Calculated properties

Formula	System	Functional	Remark	Result
pristine Cu(111) after an uptake of 6.1 O atoms nm⁻²	recoil ejection of O from the surface, kick along the outward normal to the O atom, which has 3 O-Cu bonds to the surface and is outermost, 0.66 nm² cell at 0 K, one trajectory after a recoil of 4.79 eV	r²SCAN molecular dynamics	-	instantaneous E_k of O in the surface-normal direction at 7.44 fs 3.40 eV; instantaneous E_k of O in the surface-normal direction at 17.3 fs 1.69 eV; instantaneous E_k of O in the surface-normal direction at 31.3 fs 0.79 eV; instantaneous E_k of O in the surface-normal direction at 49.21 fs 0.40 eV; instantaneous E_k of O in the surface-normal direction at 76.21 fs 0.22 eV
amorphous SiO2 film on amorphous InGaZnO4	added O atom (bonded to 2 Ga at 1.91 to 1.92 Å, 1 In at 2.10 Å and 1 Zn at 2.11 Å; 4.4 Å into the amorphous InGaZnO4 from the interface) at interstitial O (charge -2; 4.4 Å into the amorphous InGaZnO4 from the interface) in a stack	PBEsol ΔSCF on HSE06 geometries	atoms' shifts narrowly missed their lab check; one small model of the interface; atoms move off their sites	final-state term in ΔE_B(O 1s), taking the interior mean of the defect-free amorphous InGaZnO4 as zero 0.21 eV
hydroxylated (-111) surface of monoclinic ZrO2 with 4.5 bridging OH groups per nm²	surface Zr atom (bonded to 6 O, and to N of the adsorbate; 1.5 Å below the adsorbate-free surface's top heavy atom; one of 2 alike) beside intact adsorbed Sn(NMe2)4, coverage 0.75 per nm²	r²SCAN ΔSCF on r²SCAN+rVV10 geometries	its lab check passed, but had no case like this; a bond of the surface opens; less sure for a transition metal in a compound	initial-state component of the Zr 3d5/2 binding energy shift with respect to the substrate line -0.07 eV
reaction Sc(Me-amd)Cp2* → Sc(Me-amd)(Cp)* + (Cp)* on Al/Sc-terminated Al3Sc(111)	Me-amd: N,N'-dimethylacetamidinate	r²SCAN+rVV10//rev-vdW-DF2	the same calculation in rev-vdW-DF2 missed its lab check; no saddle, as the path falls straight to the products	activation energy along the proposed path, from the adsorbed reactant 0.14 eV; highest energy on the proposed pathway, relative to the vapour-phase reactant -1.16 eV